Relaxed structures from a DFT study of these cases:
- an N vacancy with added 2 H near the interface of Al2O3 on GaN(0001)
- an N vacancy near the interface of Al2O3 on GaN(0001)

They can include metastable forms and reference structures, such as a clean host or a free molecule. Learned potentials proposed many of the starting structures, and made any amorphous part.

A periodic cell (Al52Ga75H6N74O79, charge +2, net moment 1 μB), relaxed in r2SCAN:
286
Lattice="11.4785 0 0 -0.4415 11.47 0 -0.3313 -0.3754 23.6772" pbc="T T T"
N 7.863 5.514 0.04
N 8.746 2.477 0.118
N 2.534 4.022 0.073
N 10.955 4.805 0.145
N 0.803 10.105 0.052
N 6.547 0.192 0.236
N 0.342 1.71 0.192
N 4.758 6.279 0.184
N 6.968 8.573 0.155
N 3.911 9.375 0.202
N 1.688 7.079 0.262
N 10.044 7.857 0.307
N 9.162 10.922 0.279
Ga 5.169 1.501 0.678
Ga 2.164 2.213 0.698
Ga 7.361 3.759 0.685
Ga 4.32 4.48 0.75
Ga 2.555 10.645 0.747
Ga 10.48 3.026 0.78
Ga 1.233 5.259 0.804
Ga 9.573 6.027 0.81
Ga 6.566 6.771 0.781
Ga 3.486 7.586 0.828
Ga 0.345 8.374 0.841
Ga 5.677 9.849 0.828
Ga 10.971 11.362 0.8
Ga 8.304 0.753 0.859
Ga 8.686 9.117 0.886
N 5.192 1.47 2.668
N 2.114 2.225 2.67
N 10.502 2.996 2.729
N 7.401 3.757 2.686
N 4.315 4.509 2.71
N 1.231 5.284 2.748
N 6.542 6.813 2.739
N 2.548 10.652 2.707
N 10.953 11.406 2.742
N 8.292 0.721 2.786
N 9.609 6.04 2.755
N 3.445 7.585 2.764
N 0.354 8.356 2.776
N 8.722 9.124 2.808
N 5.659 9.882 2.763
Ga 3.437 0.967 3.338
Ga 5.646 3.241 3.338
Ga 2.558 3.996 3.347
Ga 4.776 6.29 3.346
Ga 6.513 0.212 3.367
Ga 0.356 1.727 3.36
Ga 8.729 2.511 3.379
Ga 10.936 4.776 3.377
Ga 7.845 5.525 3.375
Ga 1.676 7.068 3.378
Ga 10.049 7.828 3.377
Ga 6.961 8.595 3.41
Ga 3.88 9.389 3.353
Ga 0.8 10.147 3.383
Ga 9.18 10.912 3.402
N 6.522 0.213 5.321
N 3.428 0.973 5.305
N 0.346 1.732 5.329
N 8.739 2.501 5.344
N 5.647 3.257 5.305
N 2.552 4.005 5.309
N 10.927 4.779 5.334
N 7.855 5.547 5.337
N 4.776 6.306 5.303
N 1.666 7.07 5.335
N 10.043 7.832 5.327
N 3.88 9.397 5.303
N 0.787 10.151 5.327
N 6.967 8.615 5.36
N 9.18 10.907 5.356
Ga 5.194 1.479 5.941
Ga 4.317 4.528 5.927
Ga 1.217 5.266 5.921
Ga 3.46 7.602 5.878
Ga 0.322 8.365 5.91
Ga 2.553 10.659 5.943
Ga 11.385 -0.05 5.977
Ga 8.287 0.711 5.965
Ga 2.107 2.234 5.969
Ga 10.504 3.001 5.982
Ga 7.406 3.77 5.963
Ga 9.615 6.059 5.985
Ga 6.535 6.825 5.959
Ga 8.744 9.116 5.984
Ga 5.643 9.904 5.957
N 3.465 7.616 7.827
N -0.086 -0.063 7.943
N 8.287 0.706 7.929
N 5.182 1.49 7.896
N 7.407 3.781 7.925
N 4.303 4.549 7.891
N 1.199 5.26 7.895
N 6.539 6.847 7.918
N 0.313 8.365 7.855
N 8.764 9.112 7.949
N 5.641 9.922 7.915
N 2.547 10.659 7.897
N 2.095 2.246 7.953
N 10.511 3.005 7.964
N 9.621 6.067 7.963
Ga 1.673 7.088 8.293
Ga 3.432 0.963 8.538
Ga 8.729 2.49 8.541
Ga 5.627 3.269 8.508
Ga 2.552 4.04 8.537
Ga 4.76 6.342 8.482
Ga 6.975 8.651 8.529
Ga 3.873 9.388 8.504
Ga 0.799 10.102 8.537
Ga 6.508 0.242 8.564
Ga 0.334 1.703 8.59
Ga 10.921 4.796 8.602
Ga 7.847 5.569 8.568
Ga 10.09 7.839 8.628
Ga 9.178 10.905 8.567
H 1.616 7.184 10.147
N 4.748 6.369 10.428
N 6.471 0.308 10.535
N 3.406 0.967 10.504
N 8.726 2.499 10.486
N 5.606 3.292 10.454
N 2.559 4.07 10.544
N 7.817 5.579 10.544
N 6.962 8.704 10.478
N 3.862 9.407 10.458
N 0.828 10.049 10.478
N 9.182 10.911 10.532
N 0.321 1.665 10.615
N 10.893 4.801 10.645
N 10.106 7.829 10.616
Ga 2.111 2.237 11.093
Ga 7.379 3.763 11.052
Ga 4.37 4.602 11.078
Ga 6.509 6.903 11.083
Ga 8.728 9.143 11.142
Ga 5.631 9.986 11.098
Ga 2.541 10.646 11.116
Ga 8.27 0.72 11.194
Ga 5.116 1.567 11.186
Ga 10.447 2.954 11.155
Ga 1.178 5.173 11.243
O 1.704 7.114 11.217
Ga 3.623 7.693 11.199
Ga -0.521 11.275 11.166
Ga 9.526 6.092 11.326
Ga 0.172 8.558 11.589
H 8.315 0.656 12.732
H 1.176 5.115 12.848
O -0.192 10.213 12.849
O 1.892 2.409 12.942
O 7.271 3.344 12.865
O 4.785 4.808 12.922
O 6.508 7.371 12.869
O 5.286 10.061 12.909
O 4.629 2.022 12.996
O 3.896 7.577 12.986
O 8.974 8.921 12.976
O 2.522 10.742 13
O 10.349 2.861 13.098
O 8.988 6.118 13.17
O 0.125 7.723 13.319
Al 8.057 7.617 13.711
Al 5.607 3.348 13.773
Al 0.411 2.423 13.917
Al 8.657 2.896 13.92
Al 4.09 6.09 13.931
Al 5.295 8.466 13.86
Al 4.063 10.932 14.012
Al 0.83 6.318 14.056
Al 1.09 10.924 14.13
Al 10.457 9.053 14.181
Al 3.08 2.265 14.316
O 0.165 0.724 14.358
O 2.46 6.072 14.699
O 8.637 1.341 14.835
O -0.298 5.27 14.866
Al 9.365 5.733 14.938
O 6.919 8.602 14.891
O 5.499 0.545 15.014
O 4.154 3.558 15.011
O 4.267 9.467 15.025
O 3.065 0.584 15.084
O 6.683 2.984 15.216
O 8.965 4.029 15.181
O 5.027 6.836 15.179
O 9.568 7.639 15.158
O 9.419 10.251 15.247
Al 10.14 0.499 15.299
O 1.463 2.78 15.322
O 0.625 9.62 15.261
Al 6.999 1.179 15.616
O 7.526 5.956 15.693
Al 7.928 9.627 15.961
Al 6.474 7.311 16.195
Al 7.461 4.228 16.305
Al 2.55 6.538 16.432
O 7.168 11.062 16.532
Al 4.516 0.849 16.554
Al -0.088 5.249 16.637
O 10.636 1.557 16.655
Al 4.326 3.944 16.739
O 0.803 6.759 16.685
Al 4.113 9.209 16.72
O 2.671 8.24 16.808
Al 0.85 2.223 16.881
Al 0.951 8.901 16.874
O 9.768 5.848 16.998
Al 9.546 7.619 17.118
O 7.917 8.291 17.133
O 6.161 1.468 17.236
O 3.781 2.35 17.308
O 5.916 4.501 17.375
O 3.183 5.202 17.386
O 5.339 8.086 17.404
O 0.254 3.779 17.525
O 10.723 8.896 17.452
O 4.015 10.789 17.517
O 8.565 3.795 17.742
Al 9.616 2.416 17.889
Al 7.149 0.349 18.07
O 1.591 1.428 18.252
O 1.536 9.796 18.449
O 8.617 1.112 18.558
Al 9.071 5.328 18.726
O 9.666 7.208 19.033
Al 3.332 2.313 19.053
Al 5.073 7.686 19.11
Al 10.309 9.359 19.127
Al 1.589 -0.07 19.232
Al 5.888 4.637 19.213
O 5.955 10.81 19.288
O -0.593 11.064 19.284
O 10.606 2.238 19.367
O 2.167 3.694 19.418
Al 2.916 5.347 19.386
O 4.636 6.01 19.392
O 1.632 6.649 19.407
O 3.748 8.826 19.449
O 8.717 10.141 19.377
Al 4.146 10.654 19.43
Al 0.331 3.541 19.451
O 10.703 4.979 19.487
O 3.44 0.574 19.64
Al 9.902 0.535 19.66
O 4.833 3.257 19.68
O 7.538 5.186 19.695
Al 1.94 8.449 19.663
Al -0.23 6.693 19.863
Al 7.155 9.677 19.877
O 6.514 8.096 19.956
O 0.105 8.514 20.1
O 1.607 -0.306 21.141
O 6.752 2.094 21.328
O 0.523 3.633 21.332
O 3.036 5.18 21.312
O 9.339 0.675 21.375
O 4.009 10.614 21.366
O 3.406 2.293 21.534
O 5.804 4.786 21.522
O 2.042 8.629 21.483
Al 5.259 2.944 21.571
O 8.97 3.874 21.585
O 10.784 6.34 21.593
O 7.266 9.769 21.643
Al 3.184 0.455 21.696
Al 7.603 5.144 21.662
O 8.026 6.929 21.73
O 4.837 7.643 21.74
O 10.038 9.289 21.758
Al 0.484 9.587 21.796
Al 8.354 2.158 21.917
Al 2.243 3.663 21.859
Al 6.64 8.083 21.903
Al 10.603 4.543 21.954
Al 4.48 5.905 22.008
Al 3.667 8.995 22.03
Al 8.779 10.515 22.137
Al 9.623 7.553 22.163
H -0.014 1.319 22.847
H 6.251 -0.214 22.892
H 1.358 6.733 22.919
N 5.27 2.879 23.644
N 3.101 0.529 23.655

A periodic cell (Al52Ga75H6N74O79, charge +1), relaxed in r2SCAN:
286
Lattice="11.4785 0 0 -0.4415 11.47 0 -0.3313 -0.3754 23.6772" pbc="T T T"
N 7.854 5.498 0.043
N 0.793 10.09 0.043
N 8.734 2.461 0.117
N 2.523 4.008 0.072
N 10.949 4.786 0.13
N 6.533 0.174 0.237
N 0.331 1.693 0.191
N 4.745 6.266 0.181
N 6.956 8.556 0.158
N 3.901 9.363 0.194
N 1.678 7.063 0.258
N 10.037 7.837 0.301
N 9.151 10.898 0.287
Ga 5.153 1.486 0.673
Ga 2.154 2.198 0.696
Ga 7.347 3.74 0.677
Ga 2.543 10.629 0.743
Ga 10.468 3.01 0.772
Ga 4.307 4.466 0.751
Ga 1.222 5.242 0.798
Ga 9.567 6.005 0.801
Ga 6.551 6.752 0.778
Ga 3.475 7.573 0.822
Ga 0.336 8.36 0.834
Ga 5.662 9.831 0.83
Ga 10.962 11.343 0.795
Ga 8.291 0.736 0.853
Ga 8.676 9.093 0.883
N 5.174 1.444 2.668
N 2.101 2.204 2.673
N 10.489 2.975 2.725
N 7.384 3.731 2.681
N 4.297 4.491 2.718
N 1.217 5.264 2.746
N 6.519 6.79 2.74
N 2.533 10.626 2.708
N 10.939 11.383 2.738
N 8.273 0.697 2.782
N 9.597 6.014 2.752
N 3.425 7.564 2.763
N 0.34 8.335 2.773
N 8.704 9.099 2.807
N 5.634 9.858 2.768
Ga 3.421 0.939 3.339
Ga 5.629 3.216 3.333
Ga 6.495 0.187 3.369
Ga 0.342 1.703 3.356
Ga 8.713 2.487 3.372
Ga 2.539 3.976 3.356
Ga 10.928 4.752 3.378
Ga 7.826 5.499 3.362
Ga 4.751 6.273 3.357
Ga 1.66 7.046 3.385
Ga 10.034 7.805 3.371
Ga 6.94 8.572 3.406
Ga 3.857 9.36 3.37
Ga 0.784 10.125 3.384
Ga 9.165 10.89 3.393
N 6.499 0.179 5.325
N 3.409 0.934 5.306
N 0.329 1.7 5.32
N 8.723 2.47 5.335
N 5.629 3.222 5.3
N 2.528 3.981 5.324
N 10.923 4.751 5.339
N 7.829 5.514 5.32
N 4.741 6.289 5.321
N 1.639 7.046 5.344
N 10.02 7.807 5.321
N 3.846 9.353 5.33
N 0.765 10.126 5.326
N 9.162 10.885 5.346
N 6.938 8.589 5.354
Ga 5.17 1.446 5.948
Ga 4.304 4.495 5.925
Ga 3.414 7.564 5.937
Ga 0.296 8.345 5.916
Ga 11.366 -0.077 5.979
Ga 8.267 0.682 5.965
Ga 2.088 2.196 5.969
Ga 10.49 2.967 5.978
Ga 7.389 3.736 5.957
Ga 1.206 5.252 5.959
Ga 9.591 6.024 5.958
Ga 6.514 6.795 5.952
Ga 8.714 9.098 5.965
Ga 5.61 9.87 5.967
Ga 2.525 10.627 5.966
N -0.108 -0.086 7.941
N 8.265 0.671 7.926
N 5.155 1.445 7.899
N 2.081 2.193 7.939
N 10.503 2.965 7.948
N 7.396 3.737 7.914
N 4.305 4.505 7.878
N 9.591 6.018 7.918
N 6.519 6.811 7.904
N 3.382 7.557 7.918
N 0.264 8.359 7.853
N 8.719 9.101 7.92
N 5.591 9.876 7.925
N 2.508 10.614 7.925
N 1.202 5.257 7.957
Ga 1.578 7.092 8.4
Ga 8.724 2.452 8.543
Ga 5.622 3.22 8.512
Ga 2.566 3.971 8.524
Ga 4.75 6.291 8.491
Ga 6.943 8.616 8.522
Ga 6.485 0.2 8.566
Ga 3.409 0.915 8.574
Ga 0.324 1.671 8.614
Ga 10.895 4.757 8.584
Ga 7.827 5.524 8.56
Ga 10.013 7.799 8.553
Ga 3.827 9.344 8.551
Ga 0.753 10.093 8.579
Ga 9.165 10.882 8.578
H 1.146 7.334 10.027
N 5.633 3.222 10.448
N 4.821 6.288 10.418
N 6.457 0.244 10.523
N 3.397 0.871 10.535
N 8.749 2.454 10.486
N 2.635 3.926 10.49
N 7.832 5.515 10.531
N 9.99 7.759 10.513
N 6.95 8.665 10.461
N 3.799 9.301 10.504
N 9.193 10.887 10.533
N 0.327 1.626 10.611
N 10.93 4.778 10.575
N 0.771 10.017 10.556
Ga 7.394 3.705 11.055
Ga 4.401 4.532 11.085
Ga 1.28 5.077 11.104
Ga 6.552 6.856 11.097
Ga 8.718 9.125 11.111
Ga 5.604 9.922 11.089
Ga 8.26 0.673 11.191
Ga 5.113 1.508 11.198
Ga 2.116 2.146 11.167
Ga 10.477 2.926 11.159
Ga 3.643 7.543 11.213
Ga 0.19 8.313 11.229
Ga 2.512 10.567 11.225
Ga 9.543 6.021 11.298
Ga -0.542 11.277 11.309
H 2.282 6.502 11.407
H 8.289 0.609 12.724
O 7.316 3.333 12.873
O 4.822 4.804 12.914
O 1.109 4.873 12.899
O 6.631 7.386 12.859
O 9.102 8.945 12.926
O 5.329 10.033 12.898
O 4.671 2.006 12.982
O 1.845 2.314 12.997
O 3.997 7.556 12.983
O 0.299 7.736 13.022
O 10.411 2.949 13.096
O -0.244 10.668 13.089
O 2.55 10.764 13.091
O 9.079 6.118 13.151
Al 8.183 7.653 13.7
Al 5.632 3.328 13.768
Al 0.566 3.42 13.803
Al 8.731 2.898 13.91
Al 0.884 6.303 13.91
Al 5.369 8.437 13.861
Al 4.109 6.075 13.955
Al 4.137 10.916 14.003
Al 10.55 9.208 14.122
Al 1.142 11.065 14.317
Al 3.005 2.313 14.38
O 2.477 6.183 14.726
O 8.69 1.326 14.767
O -0.238 5.269 14.887
Al 9.407 5.734 14.943
O 6.997 8.631 14.871
O 5.591 0.509 14.997
O 4.172 3.596 14.987
O 4.326 9.452 15.022
O 5.12 6.844 15.138
O 9.668 7.65 15.098
O 0.477 0.721 15.216
O 3.152 0.655 15.154
O 6.705 2.987 15.222
O 8.999 4.032 15.181
O 0.689 9.508 15.197
O 9.448 10.273 15.233
O 1.489 3.05 15.3
Al 10.193 0.526 15.397
Al 7.07 1.184 15.608
O 7.58 5.971 15.675
Al 7.974 9.661 15.963
Al 6.534 7.33 16.174
Al 7.481 4.245 16.289
Al 4.556 0.854 16.512
Al 2.51 6.537 16.463
Al 0.718 2.023 16.633
O 7.268 11.104 16.584
Al 4.338 3.964 16.72
Al -0.068 5.197 16.68
Al 4.133 9.198 16.71
O 10.388 1.577 16.797
O 0.791 6.728 16.814
O 2.687 8.235 16.825
Al 0.962 8.89 16.861
O 9.784 5.856 16.972
Al 9.606 7.628 17.057
O 7.973 8.292 17.101
O 6.189 1.47 17.217
O 3.832 2.361 17.272
O 5.925 4.531 17.356
O 3.201 5.213 17.393
O 5.376 8.086 17.391
O 10.736 8.926 17.436
O 0.199 3.671 17.484
O 4.03 10.789 17.495
O 8.527 3.851 17.768
Al 9.536 2.465 18.023
Al 7.152 0.375 18.101
O 1.558 1.402 18.123
O 1.541 9.798 18.438
O 8.522 1.186 18.748
Al 9.071 5.376 18.714
Al 3.301 2.307 18.963
O 9.685 7.222 19.017
Al 5.082 7.685 19.092
Al 10.293 9.346 19.116
Al 1.565 -0.051 19.169
Al 5.893 4.636 19.19
O 5.933 10.81 19.287
O -0.61 11.056 19.285
Al 0.342 3.504 19.365
O 2.17 3.678 19.385
O 10.724 4.98 19.434
Al 2.929 5.332 19.381
O 4.647 6.012 19.401
O 1.659 6.646 19.439
O 3.756 8.825 19.44
O 8.702 10.141 19.379
Al 4.122 10.662 19.399
O 10.585 2.237 19.456
O 3.407 0.591 19.608
Al 9.894 0.533 19.69
O 4.823 3.262 19.663
O 7.534 5.21 19.705
Al 1.945 8.451 19.653
Al -0.207 6.683 19.844
Al 7.136 9.689 19.883
O 6.512 8.1 19.958
O 0.107 8.513 20.09
O 1.591 -0.301 21.125
O 6.735 2.083 21.343
O 0.534 3.636 21.305
O 3.042 5.156 21.307
O 3.987 10.622 21.346
O 9.345 0.652 21.416
Al 5.24 2.937 21.548
O 5.8 4.773 21.534
O 2.04 8.635 21.476
O 3.41 2.285 21.553
O 8.962 3.861 21.58
O 10.776 6.32 21.571
Al 3.162 0.456 21.678
Al 7.597 5.134 21.653
O 8.019 6.921 21.736
O 4.831 7.639 21.744
O 7.251 9.765 21.652
O 10.03 9.27 21.756
Al 0.479 9.588 21.773
Al 8.346 2.141 21.908
Al 2.237 3.647 21.851
Al 10.607 4.518 21.927
Al 6.633 8.074 21.899
Al 4.477 5.896 22
Al 3.663 8.998 22.017
Al 8.773 10.492 22.145
Al 9.623 7.534 22.152
H -0.024 1.3 22.847
H 6.236 -0.233 22.893
H 1.348 6.716 22.914
N 3.086 0.513 23.653
N 5.257 2.866 23.653

A periodic cell (Al52Ga75H6N74O79, net moment 1 μB), relaxed in r2SCAN:
286
Lattice="11.4785 0 0 -0.4415 11.47 0 -0.3313 -0.3754 23.6772" pbc="T T T"
N 7.855 5.497 0.039
N 0.792 10.09 0.038
N 8.735 2.461 0.114
N 2.523 4.008 0.067
N 10.949 4.785 0.123
N 6.533 0.177 0.233
N 0.331 1.693 0.188
N 4.745 6.266 0.177
N 6.958 8.557 0.154
N 3.902 9.366 0.19
N 1.679 7.064 0.252
N 10.037 7.837 0.298
N 9.15 10.899 0.282
Ga 5.152 1.487 0.674
Ga 2.153 2.199 0.696
Ga 7.347 3.739 0.677
Ga 4.305 4.466 0.748
Ga 2.542 10.631 0.739
Ga 10.469 3.011 0.772
Ga 1.221 5.242 0.794
Ga 9.569 6.004 0.799
Ga 6.553 6.753 0.774
Ga 3.476 7.575 0.818
Ga 0.336 8.36 0.831
Ga 5.664 9.833 0.826
Ga 10.962 11.343 0.794
Ga 8.292 0.736 0.852
Ga 8.677 9.093 0.883
N 5.172 1.446 2.666
N 2.1 2.206 2.671
N 10.489 2.974 2.723
N 7.382 3.73 2.677
N 4.295 4.49 2.71
N 1.216 5.265 2.738
N 9.597 6.013 2.747
N 6.522 6.791 2.732
N 2.531 10.63 2.701
N 10.939 11.383 2.735
N 8.274 0.697 2.779
N 3.428 7.567 2.755
N 0.34 8.335 2.766
N 8.706 9.1 2.803
N 5.638 9.861 2.761
Ga 3.418 0.942 3.344
Ga 5.626 3.218 3.336
Ga 4.754 6.271 3.349
Ga 6.494 0.19 3.371
Ga 0.342 1.702 3.36
Ga 8.712 2.488 3.374
Ga 2.537 3.979 3.358
Ga 10.929 4.752 3.381
Ga 7.826 5.499 3.362
Ga 1.661 7.046 3.381
Ga 10.036 7.804 3.372
Ga 6.941 8.573 3.405
Ga 3.858 9.366 3.362
Ga 0.784 10.124 3.386
Ga 9.166 10.89 3.397
N 6.498 0.185 5.321
N 3.402 0.938 5.308
N 0.329 1.697 5.32
N 8.718 2.471 5.332
N 5.621 3.225 5.299
N 2.522 3.986 5.32
N 10.922 4.749 5.334
N 7.826 5.512 5.314
N 4.747 6.284 5.301
N 1.644 7.048 5.33
N 10.021 7.803 5.316
N 6.94 8.59 5.347
N 3.849 9.368 5.311
N 0.766 10.122 5.323
N 9.164 10.884 5.345
Ga 4.296 4.502 5.933
Ga 3.429 7.573 5.913
Ga 0.301 8.338 5.924
Ga 11.37 -0.082 5.99
Ga 8.268 0.681 5.968
Ga 5.165 1.449 5.953
Ga 2.084 2.205 5.981
Ga 10.487 2.965 5.98
Ga 7.383 3.736 5.962
Ga 1.202 5.262 5.97
Ga 9.588 6.02 5.96
Ga 6.513 6.795 5.952
Ga 8.717 9.094 5.969
Ga 5.612 9.874 5.966
Ga 2.522 10.627 5.974
N -0.101 -0.101 7.948
N 8.265 0.665 7.923
N 5.144 1.45 7.9
N 2.071 2.21 7.947
N 10.493 2.952 7.94
N 7.381 3.733 7.916
N 4.286 4.517 7.881
N 9.579 6.008 7.91
N 6.522 6.814 7.897
N 3.429 7.579 7.853
N 0.27 8.341 7.851
N 8.727 9.094 7.918
N 5.602 9.886 7.916
N 2.502 10.616 7.928
N 1.187 5.279 7.953
Ga 1.639 7.111 8.409
Ga 8.712 2.447 8.548
Ga 5.598 3.231 8.521
Ga 4.749 6.307 8.493
Ga 6.947 8.618 8.524
Ga 6.48 0.208 8.568
Ga 3.394 0.922 8.581
Ga 0.317 1.663 8.621
Ga 2.537 4.002 8.555
Ga 10.88 4.747 8.591
Ga 7.816 5.523 8.565
Ga 10.023 7.783 8.553
Ga 3.838 9.351 8.551
Ga 0.754 10.063 8.604
Ga 9.168 10.875 8.584
H 1.57 7.501 9.967
N 4.798 6.322 10.416
N 6.443 0.266 10.52
N 3.359 0.902 10.538
N 8.701 2.429 10.486
N 5.58 3.245 10.456
N 2.547 4.02 10.517
N 7.787 5.512 10.531
N 9.99 7.722 10.508
N 6.957 8.673 10.46
N 3.837 9.357 10.497
N 9.194 10.876 10.535
N 0.311 1.6 10.611
N 10.815 4.691 10.562
N 0.77 9.938 10.582
Ga 7.358 3.7 11.051
Ga 4.341 4.575 11.086
Ga 1.135 5.237 11.103
Ga 6.523 6.869 11.1
Ga 8.739 9.106 11.105
Ga 5.61 9.939 11.081
Ga 8.246 0.657 11.194
Ga 5.082 1.522 11.195
Ga 2.08 2.207 11.153
Ga 10.438 2.88 11.158
Ga 3.578 7.587 11.2
Ga 0.24 8.144 11.241
Ga 2.503 10.572 11.219
Ga 9.508 5.981 11.281
Ga -0.526 11.232 11.312
H 2.257 6.671 11.579
H 8.284 0.587 12.727
O 7.304 3.336 12.875
O 4.807 4.821 12.92
O 1.058 4.855 12.906
O 6.667 7.397 12.862
O 9.123 8.955 12.924
O 5.381 10.072 12.901
O 4.655 2.016 12.99
O 1.837 2.294 12.995
O 4.079 7.611 12.969
O 10.395 2.915 13.106
O 0.251 7.792 13.136
O -0.227 10.694 13.108
O 2.571 10.774 13.093
O 9.085 6.112 13.154
Al 8.217 7.661 13.695
Al 5.621 3.343 13.768
Al 0.562 3.388 13.784
Al 5.418 8.471 13.842
Al 8.72 2.896 13.914
Al 4.12 6.133 13.928
Al 0.867 6.296 13.907
Al 4.16 10.918 13.987
Al 10.602 9.196 14.095
Al 1.159 11.086 14.326
Al 3.014 2.315 14.361
O 2.482 6.206 14.697
O 8.685 1.322 14.773
O -0.252 5.295 14.913
Al 9.406 5.73 14.941
O 7.013 8.63 14.877
O 5.585 0.522 14.997
O 4.175 3.579 14.994
O 4.358 9.463 15.017
O 9.647 7.641 15.113
O 0.482 0.738 15.222
O 3.144 0.669 15.166
O 6.705 2.991 15.224
O 8.995 4.03 15.187
O 5.118 6.832 15.165
O 0.716 9.541 15.223
O 9.47 10.269 15.235
O 1.487 3.062 15.294
Al 10.201 0.525 15.387
Al 7.067 1.187 15.606
O 7.586 5.967 15.709
Al 7.994 9.663 15.959
Al 6.537 7.333 16.174
Al 7.479 4.242 16.297
Al 2.531 6.544 16.437
Al 4.547 0.861 16.505
Al 0.72 2.032 16.625
O 7.264 11.098 16.578
Al 4.335 3.966 16.716
Al -0.058 5.211 16.686
Al 4.148 9.205 16.697
O 10.387 1.582 16.794
O 0.815 6.734 16.821
O 2.705 8.239 16.825
Al 0.976 8.888 16.864
O 9.794 5.86 17.009
Al 9.604 7.631 17.043
O 7.978 8.305 17.115
O 6.187 1.469 17.217
O 3.832 2.365 17.283
O 5.921 4.52 17.365
O 3.201 5.219 17.389
O 5.387 8.099 17.397
O 10.747 8.91 17.443
O 0.202 3.68 17.492
O 4.03 10.792 17.492
O 8.526 3.85 17.778
Al 9.533 2.461 18.021
Al 7.15 0.368 18.092
O 1.551 1.408 18.13
O 1.551 9.797 18.445
O 8.52 1.178 18.744
Al 9.073 5.379 18.72
Al 3.301 2.308 18.968
O 9.687 7.235 19.048
Al 5.082 7.685 19.089
Al 10.287 9.326 19.119
Al 1.561 -0.052 19.166
Al 5.893 4.634 19.19
O 5.932 10.807 19.284
O -0.612 11.044 19.283
Al 0.341 3.499 19.363
O 2.171 3.681 19.39
Al 2.927 5.335 19.371
O 4.646 6.012 19.401
O 1.658 6.647 19.448
O 3.759 8.824 19.45
O 8.702 10.139 19.384
Al 4.12 10.661 19.391
O 10.582 2.233 19.455
O 10.72 4.977 19.459
O 3.405 0.59 19.609
Al 9.893 0.524 19.684
O 4.825 3.261 19.672
O 7.532 5.212 19.709
Al 1.948 8.452 19.656
Al -0.204 6.685 19.855
Al 7.135 9.686 19.878
O 6.512 8.096 19.96
O 0.114 8.517 20.101
O 1.589 -0.299 21.125
O 6.737 2.083 21.344
O 0.535 3.626 21.305
O 3.042 5.157 21.306
O 3.989 10.626 21.345
O 9.345 0.651 21.412
Al 5.241 2.937 21.549
O 5.8 4.774 21.535
O 2.044 8.638 21.48
O 3.409 2.284 21.551
O 8.961 3.86 21.578
O 10.784 6.323 21.582
O 7.248 9.765 21.648
Al 3.161 0.456 21.675
Al 7.596 5.134 21.653
O 8.02 6.92 21.737
O 4.832 7.639 21.746
Al 2.238 3.647 21.846
O 10.027 9.27 21.755
Al 0.479 9.588 21.769
Al 8.348 2.14 21.906
Al 10.609 4.517 21.917
Al 6.634 8.073 21.897
Al 4.477 5.896 21.997
Al 3.667 9.001 22.014
Al 8.77 10.492 22.14
Al 9.623 7.534 22.151
H -0.024 1.301 22.844
H 6.236 -0.227 22.889
H 1.348 6.717 22.909
N 3.085 0.514 23.649
N 5.256 2.865 23.649
